Q: What does r2SCAN meta-GGA give for a phosphorus dopant on a carbon site in TaMo4CN4 (P3m1, trigonal) (1 of 4 replaced)?
A: The substitution energy E_sub is 1.06 eV.

Task: estimate the MACE-MPA-0 (machine-learned potential) result for a hafnium dopant on a copper site in rhombohedral ScCuO2 (1 of 7 replaced).
Answer: substitution energy E_sub -1.73 eV

Task: estimate the AM05 result for an indium dopant on a titanium site in AgMnTiS4 (Imma, orthorhombic) (1 of 4 replaced) (remark: doubtful: it includes the strain energy of another functional's geometry).
Answer: substitution energy E_sub 2.50 eV

Q: What does HSE06 hybrid DFT give for a zinc dopant on a thallium site in DyTl3 (Pm-3m, cubic) (1 of 24 replaced) (remark: doubtful: it includes the strain energy of another functional's geometry)?
A: The substitution energy E_sub is -6.90 eV.